triclinic NaAu(IO₃)₄ (space group P1)
functional: DFT (r2SCAN)
ρ: 5.40 g/cm³
energy relative to competing phases: 7 meV atom⁻¹
cohesive energy per atom: 2.85 eV atom⁻¹